First-principles data

ordered In0.8Ga0.2As0.6P0.4 (Imm2) by MACE-MPA-0 (machine-learned potential) → B0 71 GPa
Ti6CrCo5 (Cmmm) by r2SCAN meta-GGA → B0 161 GPa
Ti2Ge (I4/mcm) by r2SCAN meta-GGA → B0 139 GPa
Zr3Ni4 (I4/mmm) by MACE-MPA-0 (machine-learned potential) → B0 111 GPa
Sr4Mg5La (P4/mmm) by DFT (PBEsol) → B0 24 GPa
ordered Mo3Sn0.5Si0.5 (P4/mmm) by r2SCAN meta-GGA → B0 235 GPa
TiAg2Al (Fm-3m) by DFT-LDA → B0 143 GPa
SnPbAs2 (R3m), with the lattice vectors of SnSbAs2 by DFT-LDA → B0 50 GPa
Ag2NiAl3 (P3m1) by MACE-MPA-0 (machine-learned potential) → B0 90 GPa
HfZn (P4/nmm) by SevenNet-l3i5 (machine-learned potential) (remark: doubtful: it relaxed to a cell whose proportions differ from the given one's by over 8%) → B0 104 GPa
IrPd8 (I4/mmm) by SevenNet-0 (machine-learned potential) → B0 171 GPa
Sr2MgPb3 (Cm) by PET-OMat-S (machine-learned potential) → B0 28 GPa
MoRu2Zn (Fm-3m) by HSEsol → B0 293 GPa
HgIrLi2 (I4/mmm) by PET-OMat-S (machine-learned potential) → B0 86 GPa
NaBi2 (Fd-3m) by MACE-MPA-0 (machine-learned potential) → B0 31 GPa
Pb3Ge2O7 (R-3c) by SevenNet-0 (machine-learned potential) → B0 20 GPa
Ti3Pb (Cmcm) by PET-OMat-S (machine-learned potential) → B0 103 GPa
Ga2GeTe (Pmn2_1) by MACE-MPA-0 (machine-learned potential) → B0 40 GPa
TlInF6 (R-3) by DFT (PBEsol) → B0 18 GPa
SrYAuS3 (C2/m) by MACE-MPA-0+D3(BJ) (machine-learned potential) → B0 64 GPa
CaLa2SiO6 (R-3) by MACE-MPA-0 (machine-learned potential) → B0 140 GPa
Fr3RbCu4 (Pmmm), with the lattice vectors of Fr3RbAu4 by DFT (PBEsol) → B0 10 GPa
Pb5GeSe3S3 (P4/mmm) by PET-MAD-S 1.6 (machine-learned potential) → B0 53 GPa
In3Ga4N6As (Cm) by PET-OMat-S (machine-learned potential) → B0 119 GPa